{"compound": "Mo2 Nb1 S3 Se3", "space_group": "Cm", "system": "atomically thin sheet, 1 ML", "method": "PET-OMat-S (machine-learned potential)", "remark": "doubtful: it includes the strain energy of another functional's geometry", "formation energy [eV per atom]": -0.8}
{"compound": "AlSe", "space_group": "C2/m", "method": "r2SCAN+D4", "formation energy [eV per atom]": -0.8}
{"compound": "Cd1 O3 Se1", "space_group": "Pnma", "measured": "Cd1 O3 Se1 (phase not stated): formation enthalpy = -576.8 kJ/mol (powder, 298.15 K, solution calorimetry)", "method": "DFT (LDA)", "formation energy [eV per atom]": -1.2}
{"compound": "o-HfO₂", "space_group": "Pca2₁", "measured": "HfO2 (phase not stated): formation enthalpy = -1140 kJ/mol (298 K)", "method": "DFT-PBEsol", "remark": "doubtful: it includes the strain energy of another functional's geometry", "formation energy [eV per atom]": -3.6}
{"compound": "In2 S2 Te1", "space_group": "Cc", "method": "DFT-PBEsol", "formation energy [eV per atom]": -0.4}
{"compound": "B8 Sc3 Y1", "space_group": "P6/mmm", "method": "DFT-r2SCAN", "formation energy [eV per atom]": -0.8}
{"compound": "Si4 Ti1 V1", "space_group": "P2₁/m", "method": "DFT (LDA)", "formation energy [eV per atom]": -0.5}
{"compound": "Ga5AlN6", "space_group": "R3", "method": "DFT-PBE", "formation energy [eV per atom]": -0.6}
{"compound": "2H-BaMnO₃", "space_group": "P6₃/mmc", "method": "DFT-PBEsol", "remark": "not the ground state", "formation energy [eV per atom]": -2.4}
{"compound": "Co8 Sn4 Ti1 V3", "space_group": "Pm3̄m", "method": "MACE-MPA-0 (machine-learned potential)", "formation energy [eV per atom]": -0.2}
{"compound": "Cd1 Cu2 Mg2 O6 Zn1", "space_group": "Cm", "method": "MACE-MPA-0 (machine-learned potential)", "formation energy [eV per atom]": -1.5}
{"compound": "Mg1 O3 Zn2", "space_group": "Cmc2₁", "method": "DFT-PBEsol", "remark": "doubtful: it includes the strain energy of another functional's geometry", "formation energy [eV per atom]": -1.9}
{"compound": "Al1 Ga3 In8 P12", "space_group": "P1", "method": "PET-OMAD-S (machine-learned potential)", "formation energy [eV per atom]": -0.3}
{"compound": "high-temperature clinoenstatite (MgSiO3)", "space_group": "C2/c", "measured": "MgSiO3 (I): formation enthalpy = -1548.9 kJ/mol (298.15 K, HF solution calorimetry)", "method": "DFT-PBEsol", "formation energy [eV per atom]": -2.9}
{"compound": "S2 Se1 Zn3", "space_group": "P3m1", "method": "DFT-PBE", "remark": "doubtful: it includes the strain energy of another functional's geometry", "formation energy [eV per atom]": -0.8}
{"compound": "Hf6 N7 Zr1", "space_group": "C2/m", "method": "SevenNet-l3i5 (machine-learned potential)", "formation energy [eV per atom]": -1.8}
{"compound": "Ge1 Se2 Sn1", "space_group": "P2₁/m", "method": "DFT-PBEsol", "remark": "doubtful: it includes the strain energy of another functional's geometry", "formation energy [eV per atom]": -0.3}
{"compound": "Ga2 Sb4 Se6 Te3", "space_group": "Cm", "system": "atomically thin sheet, 1 ML", "method": "MACE-MPA-0 (machine-learned potential)", "remark": "doubtful: it includes the strain energy of another functional's geometry", "formation energy [eV per atom]": -0.3}
{"compound": "N2 Ta1 V1", "space_group": "P6̄", "method": "DFT-PBE", "remark": "doubtful: it includes the strain energy of another functional's geometry", "formation energy [eV per atom]": -1.1}
{"compound": "InTe", "space_group": "P63/mmc", "measured": "InTe (I4/mcm): formation enthalpy = -17.2 kcal/mol (298 K)", "method": "DFT (LDA)", "remark": "doubtful: it includes the strain energy of another functional's geometry", "formation energy [eV per atom]": -0.3}
{"compound": "Re1 S2 Sn1 Te2", "space_group": "Imm2", "method": "rSCAN", "remark": "doubtful: it includes the strain energy of another functional's geometry", "formation energy [eV per atom]": -0.3}
{"compound": "Cr1 Mo1 Si2", "space_group": "P2₁", "method": "DFT-PBEsol", "formation energy [eV per atom]": -0.4}
{"compound": "Bi2 Na2 O3 S1", "space_group": "Imm2", "method": "MACE-MPA-0 (machine-learned potential)", "formation energy [eV per atom]": -1.2}
{"compound": "Ge1 Pt2 Si1", "space_group": "Pmma", "method": "DFT (LDA)", "remark": "doubtful: it includes the strain energy of another functional's geometry", "formation energy [eV per atom]": -0.5}
{"compound": "Ge1 O8 Sn1 Ti2", "space_group": "R3m", "method": "AM05", "remark": "doubtful: it includes the strain energy of another functional's geometry", "formation energy [eV per atom]": -2.2}
{"compound": "ZrTiSi2", "space_group": "Pmc21", "method": "DFT-PBEsol", "remark": "doubtful: it includes the strain energy of another functional's geometry", "formation energy [eV per atom]": -0.9}
{"compound": "Al2 As1 P1", "space_group": "R3m", "method": "DFT-PBE", "remark": "doubtful: it includes the strain energy of another functional's geometry", "formation energy [eV per atom]": -0.6}
{"compound": "Al2Ga2PSb3", "space_group": "Amm2", "method": "DFT-PBEsol", "formation energy [eV per atom]": -0.1}
{"compound": "Al3 As2 Ga2 P3", "space_group": "Cm", "method": "DFT-PBEsol", "formation energy [eV per atom]": -0.4}
{"compound": "Hf3ZrCN3", "space_group": "R3m", "method": "DFT-r2SCAN", "remark": "doubtful: it includes the strain energy of another functional's geometry", "formation energy [eV per atom]": -1.7}
{"compound": "Al4 Co1 Ni1 Rh2", "space_group": "P4/mmm", "method": "PET-OMat-S (machine-learned potential)", "formation energy [eV per atom]": -0.8}
{"compound": "Al2 B1 P3", "space_group": "I4̄m2", "method": "DFT-PBEsol", "formation energy [eV per atom]": -0.3}